Computed values

* tetragonal SiGeO$_{4}$ in I4$_{1}$md: RPBE harmonic mean of the directional hole effective masses 1.321 m₀
* antifluorite Li$_{2}$Se, +0.5% biaxial strain in the (001) plane: GLLB-SC harmonic mean of the directional hole effective masses 0.672 m₀
* zinc blende GaAs: DFT-PBE harmonic mean of the directional hole effective masses 0.068 m₀ [experimental value: hole mass 0.48 m_e (density-of-states)]
* tetragonal ZnMgTe$_{2}$ in P-4m2: WC harmonic mean of the directional hole effective masses 0.278 m₀